With LDA, we obtain for MgZnO2 (P3m1, No. 156) ((0001) in-plane biaxial strain of +1%) an electron band mass of 0.28 m_0.

Calculations on Ir4Ni4Ge3Si5 (Pm, No. 6) with RPBE (remark: doubtful: it includes the strain energy of another functional's geometry) yield an E_form of -0.4 eV atom⁻¹.